Simulation summary

Crystal & Symmetry & System & Functional & Remark & Result \\
\hline
aluminum nitride (AlN) & - & germanium–sulfur complex (Ge$_{Al}$–S$_{N}$), charge 0, atom: S with 3 Al at 2.22 to 2.25 Å and 1 Ge at 2.49 Å, part of the defect & HSE06 ΔSCF on r2SCAN geometries & such values missed their lab check, which had only other elements & core-level S 2p binding-energy shift (relative to S on N's site at charge +1) -0.75 eV \\
monoclinic HfO$_2$ & P2$_1$/c, #14 & sulfur–sulfur complex (S$_{O}$–S$_{O}$), charge 0, on the O site with 3 Hf at 2.04 to 2.14 Å, atom: S with 6 Hf at 2.42 to 3.24 Å, 7 O at 2.64 to 2.92 Å and 1 S at 2.92 Å, part of the defect & HSE06 ΔSCF on r2SCAN geometries & such values missed their lab check, which had only other elements & core-level S 2p binding-energy shift (relative to S on O's site at charge 0) -0.09 eV \\